Calculated properties

When cubic Zn4Te3S (P-43m) is calculated with r2SCAN+rVV10, the V/N is 25.8 A^3/atom.

We ran r2SCAN+U on rhombohedral LiFePdF6 (R3) and found that its largest site-resolved magnetic moment is 4.03 μ_B and its volume magnetization μ_0M is 0.31 T.

We ran r2SCAN+rVV10 on (C2H8N)2(Br2)Cl2 (C2/m) and found that its V/N is 10.9 A^3/atom.

We ran r²SCAN on rhombohedral Pr2BeMnO6 (R-3) and found that its ΔH_f is -2.99 eV/atom.